Rh₃Pt (space group Cmmm, no. 65) by r2SCAN → density of states within about 0.2 eV of the Fermi level 1.468 states/eV per atom, mean Fermi velocity 4.209 10⁵ m/s, Drude plasma energy (mean over directions) 8.984 eV, resistivity times mean free path, ρλ (mean over directions) 3.548 10⁻¹⁶ Ω m², energy relative to the I4/mmm structure 14.36 meV/atom
Ru₂Ir (space group P6₃/mmc, no. 194) by r2SCAN → density of states within about 0.2 eV of the Fermi level 0.787 states/eV per atom, Drude plasma energy (mean over directions) 8.275 eV, Drude plasma energy (in the basal plane) 8.346 eV, Drude plasma energy (along c) 8.130 eV, resistivity times mean free path, ρλ (mean over directions) 5.013 10⁻¹⁶ Ω m², resistivity times mean free path, ρλ (in the basal plane) 5.069 10⁻¹⁶ Ω m²
Ti2Nb2Ru (space group I4/mmm) by rev-vdW-DF2 → density of states within about 0.2 eV of the Fermi level 1.050 states/eV per atom
Ti₂Al (space group P6₃/mmc, no. 194) by HISS → density of states within about 0.2 eV of the Fermi level 0.650 states/eV per atom
UCdNAs (space group R-3m) by PBEsol+SOC (remark: doubtful) → density of states within about 0.2 eV of the Fermi level 1.161 states/eV per atom, largest spin moment on one atom 0.666 μB, largest orbital moment on one atom, in size 0.994 μB
rocksalt ZrN (space group Fm3̄m, no. 225), +1.2% uniaxial strain along [001] by revTPSS → density of states within about 0.2 eV of the Fermi level 0.335 states/eV per atom, mean Fermi velocity 10.09 10⁵ m/s, energy relative to the unstrained cell 2.652 meV/atom, uniaxial stress, positive in tension 5.979 GPa
Mo3Ru (space group Immm), on the lattice of Nb3Ru by HSE06 → density of states within about 0.2 eV of the Fermi level 0.734 states/eV per atom, mean Fermi velocity 5.017 10⁵ m/s
InGa₂AlN₂As₂ (space group Pm, no. 6), at 2 GPa by BEEF-vdW → density of states within about 0.2 eV of the Fermi level 0.142 states/eV per atom
HfZrTi₂N₄ (space group Cmmm, no. 65) by PBEsol → density of states within about 0.2 eV of the Fermi level 0.413 states/eV per atom, shear modulus (Hill average) 179.4 GPa, Young's modulus (Hill average) 443.7 GPa, Poisson's ratio (Hill average) 0.236, longitudinal speed of sound in a polycrystal 7.931 km/s, transverse speed of sound in a polycrystal 4.660 km/s
WC-type ZrS (space group P6̄m2, no. 187), +2% biaxial strain in the (10-10) plane by rMS-RPBEl → density of states within about 0.2 eV of the Fermi level 0.076 states/eV per atom, energy relative to the unstrained cell 11.25 meV/atom, mean in-plane stress, positive in tension 5.169 GPa
LaZrCo₂Pb₂ (space group P3̄m1, no. 164) by r2SCAN → density of states within about 0.2 eV of the Fermi level 0.610 states/eV per atom
HfZr₂CN₂ (space group I4mm, no. 107) by r2SCAN+SOC → density of states within about 0.2 eV of the Fermi level 0.250 states/eV per atom